- Hf3Co6Al2In in Immm: DFT (LDA) (remark: doubtful: it includes the strain energy of another functional's geometry) formation energy referenced to the Fm-3m phases of HfCo2Al and HfCo2In 2.861 meV/atom
- Al1 Co6 Hf3 In2 in Immm: DFT-PBEsol formation energy referenced to the Fm-3m phases of HfCo2Al and HfCo2In 1.751 meV/atom, Poisson's ratio νH in the Hill approximation 0.287, longitudinal acoustic velocity (polycrystalline average) 5.134 km s⁻¹, speed of sound (shear waves, polycrystal) 2.804 km s⁻¹, θD^el 385.0 K